Simulation summary

| formula | symmetry | case | method | remark | result |
|---|---|---|---|---|---|
| α-Si3N4 | #159 | La_Si, on the 6c site with 4 N neighbours at a mean 1.74 Å | r2SCAN with HSE06 band edges | less sure for a partly filled d or f shell; a charge may not be stable; an unsure finite-size correction; the carriers may be the host's own; the host's gap may be too narrow; this method missed its lab check | transition level above valence band (+3/+2) 0.20 eV; transition level below conduction band (+3/+2) 5.93 eV |
| N_O in amorphous In-Ga oxide (In:Ga = 1:2) | - | at an O site originally bonded to Ga at 1.88 Å, Ga at 1.94 Å, Ga at 2.03 Å, Ga at 2.07 Å | DFT (r2SCAN) | a learned potential made the glass; not checked against measurements, and a related check on crystals missed; one site in one model | transition level above valence band (+1/-1) 1.12 eV |